formula & symmetry & functional & excess of the states just below the Fermi level over those just above [%] & density of states on the side that has fewer [per eV per atom] \\
\hline
tetragonal Au2Pd7Ta3 & I4/mmm & DFT (r2SCAN) & -12 & 0.40 \\